DFT results

PBEsol on HSE06 geometries predicts that Zn on Si's site in diamond cubic Si (Fd-3m) (charge 0, spin 1, about C3v symmetry, nucleus: Si with 4 Si at 2.33 to 2.36 Å, 3.95 Å from the atom with the most spin, mean of 3 alike) (remark: the ground state is unsure; sensitive to the k-mesh; the isotropic part lacks core polarization) has a Fermi-contact hyperfine coupling a for silicon-29 of 1.53 MHz and a ²⁹Si dipolar hyperfine coupling T (A∥ = a<sub>iso</sub> + 2T) of -0.67 MHz.